DFT results

With r²SCAN+rVV10, we obtain for ZnEt2 adsorbed on fluorinated wurtzite ZnO(10-10), with 11.9 F per nm² (coverage 0.50 per nm², intact) (remark: not checked against measurements; the surface is metastable, as it has a lower form; a bond of the surface opens) an electronic adsorption energy ΔE_ads, exothermic negative of -1.17 eV. With r²SCAN on PBEsol geometries, we obtain for Cu65Si35 with an amorphous structure (rapidly cooled from the liquid state) (remark: a learned potential made the glass) an approximate Cu share of the PDOS at E_F of 75 % and an approximate Si share of the PDOS at E_F of 25 %. Calculations on cyclo[CH(SiH3)CHCHCHCH] adsorbed on Sc/Si-terminated ScSi(010) (axes c < a < b) with optB88-vdW//rev-vdW-DF2 (remark: the same calculation in rev-vdW-DF2 missed its lab check on binding energies; the program warned about an electronic state) yield a Gibbs adsorption energy within the harmonic approximation at 200 °C and 10 Pa of -0.91 eV, a Gibbs adsorption energy within the harmonic approximation at 300 °C and 10 Pa of -0.62 eV and a Gibbs adsorption energy within the harmonic approximation at 400 °C and 10 Pa of -0.33 eV. With r²SCAN+rVV10, we obtain for polar orthorhombic (Pca21) HfO2 with Sc on 6.25% of the cation sites and Nb on 6.25% of the cation sites (zero external stress, one special quasi-random Hf28Sc2Nb2O64 cell, domain-wall-free switching with interchange of the spacer and polar layers) (remark: not checked against measurements) an energy of the switched state relative to the initial state, with the dopant sites unchanged of 1.2 meV per formula unit and a P_s = ΔP/2 along the c axis of 54.5 μC/cm². Calculations on polar orthorhombic ZrO2 (space group 29) with cation-site Tm at 12.5% and compensating O vacancies on 3.12% of the O sublattice (zero stress, single Zr28Tm4O62 SQS, single domain, axis 1 ∥ long axis, axis 3 ∥ P (fluorite reference)) with r2SCAN meta-GGA (remark: not checked against measurements; the polar phase is strongly distorted) yield a piezoelectric tensor component e31 of -0.07 C/m2, a piezoelectric tensor component e32 of -0.77 C/m2, a piezoelectric tensor component e15 of 0.25 C/m2 and a piezoelectric tensor component e24 of 0.91 C/m2. Calculations on the reaction WF5* → WF4* + F* (further dissociation; following WF6 → WF5* + F*; the grafted W is bonded to three Ir of the surface) on clean (111) surface of Ir (surface supercell of 1.02 nm²) with transition-state theory on rev-vdW-DF2//r²SCAN+rVV10 (remark: not checked against measurements) yield a log10 of the rate constant in s⁻¹ from the start of the path at 100 °C of 9.9, a log10 of the rate constant in s⁻¹ from the start of the path at 200 °C of 10.4, a log10 of the rate constant in s⁻¹ from the start of the path at 300 °C of 10.8 and a log10 of the rate constant in s⁻¹ from the start of the path at 400 °C of 11.0. Calculations on the band of the O-H stretch of weakly hydrogen-bonded OH bonded to two Al (the lower in wavenumber of 2 such; one mode per cell) at the reacting site after the step O-H* + MoOCl4 → O-MoOCl3* + HCl on OH-terminated α-Al2O3(0001) with 15.3 bridging OH nm⁻² (simulation cell of 1.4 nm²) with r²SCAN+rVV10 (remark: such values missed their lab check in r2SCAN+rVV10; the product may have lower forms; rough for a hydrogen-bonded group) yield an anharmonic wavenumber estimated from a Morse potential of 3370 cm^-1. With r2SCAN meta-GGA, we obtain for MgO in Fm-3m (in tension along [110], other stresses relaxed) (remark: past the first instability in r2SCAN) a min. Mg-O distance at max. stress (neighbors defined at zero strain) of 1.95 Å and a max. Mg-O interatomic distance at max. stress (zero-strain neighbor list) of 2.43 Å. Calculations on CH2NH* -> CH2N* + H* on PtSi(011) with Si termination, in the b < a < c setting with harmonic transition-state theory on r²SCAN+rVV10//rev-vdW-DF2 (remark: the same calculation in rev-vdW-DF2 missed its lab check on barriers) yield a log10 of the forward rate constant in s⁻¹ at 200 °C of -1.9, a log10 of the forward rate constant in s⁻¹ at 300 °C of 0.9, a log10 of the forward rate constant in s⁻¹ at 400 °C of 2.8, a log10 of the site-normalized backward rate constant in s⁻¹ at unit coverages, 300 °C of 0.7 and a log10 γ at 300 °C, γ = reaction probability per gas-surface collision of 0.0. Calculations on the reaction [C2H3O2]* + Hf(NMe2)4 → NMe2* + [C2H3O2]Hf(NMe2)3* (Hf(NMe2)4 = tetrakis(dimethylamido)hafnium) at a full inhibitor layer of acetic acid (bound by AcOH + OH* → C2H3O2* + H2O; 4.1 per nm²), less one molecule per cell, on model native oxide of Mo: a-MoO3, 4.1 OH nm⁻² (surface cell area 1.46 nm², p = 10 Pa) with transition-state theory on rev-vdW-DF2//r²SCAN+rVV10 (remark: not checked against measurements; from a constrained structure, not a true saddle; its electronic state is in doubt; one patch of a glass that a learned potential made; the reference layer relaxed to a lower form; with estimated vibrations) yield a log10 of the first-order rate constant for reaction of the adsorbed species, in s⁻¹, at 250 °C of 10.7. With rev-vdW-DF2, we obtain for pseudomorphic V on Os(0001) (remark: the same calculation in r2SCAN+rVV10 missed its lab check on wetting; the program warned about an electronic state) an adsorption energy per atom of the first monolayer, free-atom reference (positive = exothermic) of 5.61 eV. Calculations on free-standing wz-GaN(11-20) (bulk space group P6_3mc, thickness of 10 cation layers) (bare surfaces) with r²SCAN+rVV10 (remark: not checked against measurements; the k-mesh can miss a band edge) yield an ionization energy averaged over both surfaces of 6.10 eV, an electron affinity averaged over both surfaces of 3.92 eV and a calculated E_gap (counting any surface states) of 2.17 eV. Calculations on thiophene adsorbed on amorphous HfO2 with 6.7 OH per nm² (1.19 nm² cell, gas at 10 Pa) with transition-state theory on HSE06-D3(BJ)//r²SCAN+rVV10 (remark: not checked against measurements; one patch of a glass that a learned potential made) yield a log10 θ_mol,eq (fractional, non-reactive) at 250 °C of -3.2. Calculations on RuH2(CO)3 → RuH(CO)3 + H (gas phase) with CCSD(T)//ωB97X-D3(BJ) (remark: not checked against measurements) yield a bond dissociation energy (BDE) at 0 K of 3.01 eV. With ωB97M-V//ωB97X-D3(BJ), we obtain for the gas-phase dissociative electron attachment e⁻ + Mo(iPr)F5 → Mo(iPr)F4⁻ + F (remark: not checked against measurements) a thermodynamic threshold energy at 0 K of 0.50 eV. Calculations on an O atom (neighbours Zn at 2.00 Å (which has 5 O), In at 2.03 Å (5 O), In at 2.05 Å (4 O); 2.31 Å from the defect) at an O vacancy (charge +2; the missing O was bonded to 2 In and 2 Zn; nearest metals In at 2.1 Å, Zn at 2.6 Å, Zn at 2.6 Å, In at 2.7 Å and Zn at 3.2 Å) in amorphous In-Zn mixed oxide with a molar In-to-Zn ratio of 1:3 with r²SCAN with a full core hole (remark: such values missed their lab check; a learned potential made the glass; includes a lasting rearrangement of the glass) yield a chemical shift of the O K absorption edge onset vs. the same atom with the defect absent of -1.01 eV and an O K-edge NEXAFS centroid shift referenced to the same atom without the defect of 0.11 eV. Calculations on gaseous Au(OH) (name: hydroxogold) with ωB97M-V without VV10//ωB97X-D3(BJ) yield a μ of 3.27 D. With PBE0-D3(BJ), we obtain for gaseous Mo(OH)4 a ΔE(BS singlet − triplet) of 29.6 kJ/mol. With harmonic transition-state theory on rev-vdW-DF2, we obtain for the formation of SiCl2N(C(CH3)(NCH(CH3)2))(CH(CH3)2)* and Cl* from SiCl3N(C(CH3)(NCH(CH3)2))(CH(CH3)2)* on the CoSi(100) surface terminated by Co and Si atoms (remark: this method missed its lab check on barriers; a lower, chelated state may have been missed) a log10 of the forward rate constant in s⁻¹ at 200 °C of 7.6, a log10 of the forward rate constant in s⁻¹ at 300 °C of 8.5 and a log10 of the forward rate constant in s⁻¹ at 400 °C of 9.2. Calculations on Y–Ti co-doped polar o-phase HfO2 (Pca2_1) with Y on 12.5% and Ti on 6.25% of cation sites, compensated by vacancies on 3.12% of O sites (zero stress, single Hf26Y4Ti2O62 SQS, single domain, axis 1 ∥ long axis, axis 3 ∥ P (fluorite reference)) with DFT (PBEsol) (remark: not checked against measurements; the polar phase is strongly distorted) yield a C11 of 352 GPa, a C22 of 382 GPa, a C33 of 384 GPa, a C23 of 129 GPa, a C13 of 111 GPa and a C12 of 143 GPa. With PBEsol ΔSCF on r²SCAN+rVV10 geometries, we obtain for a C atom (bonded to 3 H and N; C-N 1.46 Å; one of 4 alike) of intact adsorbed ZrCp(NMe2)3 on Ru(0001), with a quarter layer of O in hcp hollows (2×2) (coverage 0.99 per nm²) (remark: not checked against measurements) a C 1s XPS chemical shift vs. C bonded to 3 H and N in gas-phase CpZr[N(CH3)2]3 (adsorbate-free surface work function added) of -0.27 eV. Calculations on CHOH* → CH* + OH* on the N-terminated ε-TaN(10-11) surface with optB88-vdW//rev-vdW-DF2 (remark: the same calculation in rev-vdW-DF2 missed its lab check) yield an intrinsic activation energy of the surface step, from the adsorbed reactant of 0.01 eV. With transition-state theory with Eckart tunneling on PW6B95-D3(BJ)//ωB97X-D3(BJ), we obtain for the vapor-phase ligand metathesis of TiCl4 with SiH(CH3)3 giving TiHCl3 and SiCl(CH3)3 (remark: not checked against measurements) a log10 k_HPL at 100 °C (k in cm³/molecule/s) of -27.4, a log10 k_HPL at 200 °C (k in cm³/molecule/s) of -24.6, a log10 k_HPL at 300 °C (k in cm³/molecule/s) of -22.8 and a log10 k_HPL at 400 °C (k in cm³/molecule/s) of -21.4. Calculations on a single Ag adatom on the Al(111) surface (without surface reaction) with r²SCAN+rVV10 (remark: this method missed its lab check) yield an adatom binding energy E_b, free-atom reference (positive = bound) of 2.39 eV. Calculations on the reaction SiHCl3(g) → SiCl3* + H* (dissociative adsorption) at neighbouring atoms of two dimers in one row (bare Ge and bare Ge) on clean Si(001) 2×1 (surface supercell of 2.36 nm²) with RPBE//r²SCAN+rVV10 (remark: not checked against measurements; a state with two lone dangling bonds may have a lower, spin-polarized form) yield a reaction energy with the separated reactants as the zero of energy, to the product of -0.55 eV. Calculations on polar orthorhombic Hf0.5Zr0.5O2 (space group 29) with cation-site Mg at 3.12% and compensating O vacancies on 1.56% of the O sublattice ((111) film, 0% biaxial strain, Zr16Hf15MgO63 SQS cell, single domain, axis 1 = long axis, axis 3 ∥ P (fluorite reference)) with DFT-LDA (remark: not checked against measurements) yield a C44 of 84 GPa, a C55 of 87 GPa and a C66 of 124 GPa. Calculations on the reaction MoO2(acac)2 → MoO(acac)2* + O* (MoO2(acac)2 = bis(acetylacetonato)dioxomolybdenum) at a full inhibitor layer of butanethiol (bound by BuSH → C4H9S* + ½ H2; 5.9 per nm²), less one molecule per cell, on bare molybdenum(110) (supercell area of 1.54 nm²) with rev-vdW-DF2//r²SCAN+rVV10 (remark: not checked against measurements; the inhibitors move aside, over an unknown barrier) yield an energy of the adsorbed products relative to the separated reactants of -0.69 eV. Calculations on the reaction Si-O + CH3OH → Si-OCH3 + H-O of one molecule with one Si-O bond in amorphous SiO2 network (lowest obtained in a survey of bonds of the same type) with rev-vdW-DF2 on r²SCAN+rVV10 geometries (remark: the same calculation in r2SCAN+rVV10 missed its lab check on reaction energies; a learned potential made the glass) yield a reaction energy relative to the gas-phase molecule and the pristine glass (negative = exothermic) of -0.86 eV. Calculations on the gas-phase dissociative ionization e⁻ + Ti(NH2)3 → Ti(NH2)2 + NH2⁺ + 2 e⁻ with r²SCAN-D4//ωB97X-D3(BJ) (remark: not checked against measurements) yield a thermodynamic threshold energy at 0 K of 15.09 eV. Calculations on an O vacancy near the interface of amorphous HfO2 on amorphous InGaZnO4 (0.0 Å into the amorphous HfO2 from interface 1, at a site bonded to 2 Hf + 1 In + 1 Zn) with HSE06 hybrid DFT (remark: one site in one model; one charge is only metastable; includes a wider rearrangement of the stack; not converged with the cell's size; a lower structure may be missing; this method missed its lab check; includes rebonding) yield a mass-weighted displacement ΔQ between charge states +2 and 0 of 25.4 amu^½ Å. Calculations on F substituting for N in an orthorhombic Hf0.5Zr0.5O2 capacitor with TiN(111) electrodes and 5.6 additional O atoms per nm² (N = 6.3×10¹³ cm⁻², inside the electrode at 1.0 Å from interface 1, first shell of 6 Ti) with r2SCAN meta-GGA (remark: one site in one model; not checked against measurements) yield a formation energy with E_F at the electrode Fermi level, relative to F2 and N2 molecules of 0.52 eV. With r2SCAN meta-GGA, we obtain for a Zn atom (bonded to 4 O; 4.00 Å from the defect) at interstitial H (charge -1; as a hydroxyl; nearest metals Ga at 2.2 Å, Ga at 2.3 Å, Ga at 2.6 Å, Zn at 2.7 Å and Ga at 2.8 Å) in amorphous InGaZnO4 quenched at 270 K/ps (remark: not checked against measurements; a learned potential made the glass; metals trap two of the electrons, and in HSE06 such forms are almost never as stable as charge +1; includes a lasting rearrangement of the glass; without the cell's charged background, about 0.2 eV higher per unit of positive charge; with the core hole its sign may differ) an initial-state Zn 1s core-level shift (CLS) from the mean Zn binding energy in the defect-free film of 0.19 eV and a Zn 1s binding energy shift in the initial-state approximation, relative to the same atom without the defect of 0.21 eV.